First-principles data

Q: What does SevenNet-0 (machine-learned potential) give for CdPbTe$_2$ (I4/mcm)?
A: The atomic volume is 31.7 Å³/atom.